Calculated properties

Crystal, Case, Method, Remark, Result
CH2CHCHC* dissociation to CHCHCHC* + H* at the (110) surface of molybdenum, -, harmonic transition-state theory on rev-vdW-DF2, this method missed its lab check on barriers, "log10(k1/s⁻¹), forward step, T = 200 °C 10.9; log10(k1/s⁻¹), forward step, T = 300 °C 11.4; log10(k1/s⁻¹), forward step, T = 400 °C 11.7; log10 of the reverse rate constant in s⁻¹ at 300 °C, per site at unit coverages 4.9"
the reaction CH2C(CH)CH2* → CH2C(C)CH2* + H* on Ru(10-11), -, harmonic transition-state theory on r²SCAN+rVV10//rev-vdW-DF2, the same calculation in rev-vdW-DF2 missed its lab check on barriers, "log10(k1/s⁻¹), forward step, T = 200 °C 11.6; log10(k1/s⁻¹), forward step, T = 300 °C 11.9; log10(k1/s⁻¹), forward step, T = 400 °C 12.1; log10 of the reverse rate constant in s⁻¹ at 300 °C, per site at unit coverages 5.3"
breakup of adsorbed BOC(CF3)(CHC(CF3)(O)) into surface-bound hfac and one B adatom on the rhodium (111) surface, hfac: hexafluoroacetylacetonate, harmonic transition-state theory on optB88-vdW//rev-vdW-DF2, the same calculation in rev-vdW-DF2 missed its lab check on barriers, "log10(k1/s⁻¹), forward step, T = 200 °C -3.4; log10(k1/s⁻¹), forward step, T = 300 °C -0.6; log10(k1/s⁻¹), forward step, T = 400 °C 1.4; log10 of the reverse rate constant in s⁻¹ at 300 °C, per site at unit coverages 7.3"
dissociation of adsorbed CO2 into adsorbed CO and O on C-precovered Ir(111) (3.9 C atoms per nm²), 1.03 nm² cell, harmonic transition-state theory on RPBE//rev-vdW-DF2, "the search may have missed a lower arrangement of the layer; the reactant is unbound in this method, so this means little", "log10(k1/s⁻¹), forward step, T = 200 °C -4.6; log10(k1/s⁻¹), forward step, T = 300 °C -2.0; log10(k1/s⁻¹), forward step, T = 400 °C -0.1"